HSE06 predicts that C at the N position in hexagonal BN (at the measured lattice, charge 0, spin 1/2, about D3h symmetry, nucleus: B with 3 N at 1.45 Å, 3.32 Å from the atom with the most spin, mean of 2 alike) has a ¹¹B quadrupolar coupling constant C_Q of 3.72 MHz, an electric field gradient asymmetry parameter of 0.00 and a spin-up minus spin-down electron count in the atom's Voronoi cell of 0.004 electrons.